[r²SCAN+rVV10] PdGa2Br8 in #12: average electron effective mass = 7.60 m0
[r²SCAN+rVV10] Ba3LuYS6 in #167: average electron effective mass = 1.00 m0
[r²SCAN] Ba4PtRe2O12 in #12: average electron effective mass = 1.50 m0
[r²SCAN] MgPdO3 in #161: average electron effective mass = 1.40 m0
[r²SCAN] Sr2(OH)2IBr in #8: average electron effective mass = 0.37 m0
[r²SCAN] CdAl2SeS3 in #1: average electron effective mass = 0.28 m0
[r²SCAN+rVV10] V2O5 in #14: average electron effective mass = 1.60 m0
[r²SCAN] Cs5PuO6 in #12: average electron effective mass = 23.00 m0
[r²SCAN] CaAsO3 in P1: average electron effective mass = 1.80 m0
[r²SCAN] CaMgZn2O4 in I-42m: average electron effective mass = 0.32 m0
[r²SCAN+U] CoNb2(P2O7)3 in #14: average electron effective mass = 7.30 m0
[r²SCAN+rVV10] K2HfBr5Cl in #107: average electron effective mass = 1.40 m0